First-principles data

Mn2NbGa (Fm-3m) by r²SCAN -> unscreened plasma energy of free electrons 4.40 eV, lowest plasmon 16.59 eV, plasmonic quality −ε1/ε2 at 633 nm 0.04, sunlight absorbed by an opaque piece 46 %, daylight through a 10 nm film 25 %, mean interband ε2 from 800 to 2500 nm 23